DFT (PBEsol) predicts that Al2LaYO6 [R3] has a ΔE_f of -3.2 eV atom⁻¹.

DFT (PBE) predicts that ZrHfSe4 [Pmmn] has a ΔE_f of -1.1 eV atom⁻¹.

SevenNet-0 (machine-learned potential) predicts that ScBN2 [Amm2] has a ΔE_f of -1.1 eV atom⁻¹.

DFT-LDA gives ZnCd2MgSe4 [R3m] (remark: doubtful: the cell isn't fully relaxed) a ΔE_f of -0.7 eV atom⁻¹.

r2SCAN+rVV10 gives In4Ag [I4/mmm] (remark: doubtful: it includes the strain energy of another functional's geometry) a ΔE_f of 0.0 eV atom⁻¹.

MACE-MPA-0 (machine-learned potential) gives SnPbO3 [I4/m] a ΔE_f of -1.5 eV atom⁻¹.

LAK predicts that Cd2Zn3O5 [R3m] (remark: doubtful: it includes the strain energy of another functional's geometry) has a ΔE_f of -1.6 eV atom⁻¹.

PET-OMat-S (machine-learned potential) predicts that Al2GaN2As [P3m1] has a ΔE_f of -0.6 eV atom⁻¹.